Calculated properties

regular Ge–Ge bond near the Ge(001)/GeO2 interface, 1.1 Å into the Ge from interface 1, at a site bonded to 3 Ge + 1 O; r2SCAN (remark: one site in one model; shallow levels aren't counted); defect charge stable across the Ge bandgap 0.00 e